Computed values

FeB-type TiSi [Pnma] by GGA-PBEsol (remark: doubtful: the average over energy may be far from the value at the Fermi level itself, and can even change the other way) → DOS within ~0.4 eV of EF 0.402 states/eV per atom
Fe4MnPtPd2 [Pmmm, orthorhombic], m/n superlattice, m = 2, n = 2 by GGA-PBE → DOS within ~0.4 eV of EF 1.055 states/eV per atom, spin polarization ratio near the Fermi energy -31.61 %, maximum site-projected spin moment 3.039 μ_B
ordered Sn0.25Si0.25Ge0.5 [P3m1, trigonal] by GGA-PBE → DOS within ~0.4 eV of EF 0.082 states/eV per atom
A15 Ta3Sn by WC (remark: doubtful) → DOS within ~0.4 eV of EF 0.908 states/eV per atom
NbW [Pm-3m], 1 + 1 superlattice by PBE+SOC → DOS within ~0.4 eV of EF 0.660 states/eV per atom
InAlGaN2Sb [Cm], 2 + 2 superlattice by GGA-PBEsol (remark: doubtful: the k-mesh, or the interpolation on it, may be too coarse) → DOS within ~0.4 eV of EF 0.171 states/eV per atom
WFe2Al [Fm-3m, cubic] by r²SCAN → DOS within ~0.4 eV of EF 0.606 states/eV per atom, spin polarization ratio near the Fermi energy 81.49 %, maximum site-projected spin moment 0.654 μ_B
Mn6Zn2CN [P4/mmm, tetragonal] by DFT-LDA → DOS within ~0.4 eV of EF 1.078 states/eV per atom, spin polarization ratio near the Fermi energy -13.57 %, maximum site-projected spin moment 1.442 μ_B
BaAl2Ga2 [I4/mmm, tetragonal], m/n superlattice, m = 1, n = 1 by r2SCAN+rVV10 → DOS within ~0.4 eV of EF 0.270 states/eV per atom
LuSc [P-6m2, hexagonal] by r2SCAN+D3(BJ)-ATM → DOS within ~0.4 eV of EF 1.561 states/eV per atom
ordered NiGe0.5Si0.5 [Pmm2, orthorhombic] by GGA-PBE → DOS within ~0.4 eV of EF 0.320 states/eV per atom
YIrAl [Imma] by rev-vdW-DF2 → DOS within ~0.4 eV of EF 0.627 states/eV per atom